Q: What does one-shot HSE06 on r2SCAN+rVV10 orbitals and geometries give for a free-standing (100) film of 8 cation layers cut from tetragonal (P42/nmc) ZrO2 (indexed on a 3.6 × 3.6 × 5.2 Å cell, with 4 H2O taken up on each face per 37 Å² cell) (remark: not checked against measurements)?
A: The energy with respect to the bulk monoclinic (P21/c) phase and isolated H2O at 0 K is -9.1 meV per cation and the energy of the parent bulk crystal relative to the bulk monoclinic (P21/c) phase is 96.6 meV per cation.